Calculated properties

Crystal; System; Functional; Result
the first intermediate in the aqueous cleavage of the Ti-O bond of Ti(OH)3-OTi(OH)3 (a cluster model of TiO2) by H2O2 (keeping its O-O bond); "3 further explicit waters, etchant at 1 mol/L, a path on which the metal first binds the new group; at this point: with the bond whole and a new group other than water on the metal"; ωB97M-V/SMD//B3LYP-D4; Ti–O(leaving group) Wiberg bond index 1.17
third transition state in the aqueous cleavage of the Ti-O bond of TiF3-OSi(OH)3 (a cluster model of a silicate of Ti) by HF2⁻; "3 further explicit waters, etchant at 1 mol/L, a path on which the metal first binds the new group; at this point: H transfer"; ωB97M-V/SMD//B3LYP-D4; "Ti–O(leaving group) Wiberg bond index 0.38; intrinsic atomic orbital partial charge on the central titanium atom 1.66 e; IAO charge on the leaving O -0.93 e"